AuAlSe2 in Pmn2_1, +2.4% strain applied along the [100] axis by GW (G₀W₀@PBEsol) (remark: doubtful: the k-points may have missed a band edge, or a crossing of bands) -> computed bandgap energy 0.99 eV
Cd3In2GeO8 in Cm, -3% uniaxial strain along [100] by MACE-MPA-0 (machine-learned potential) -> strain energy per atom 5.572 meV atom⁻¹, uniaxial stress (tension positive) -4.115 GPa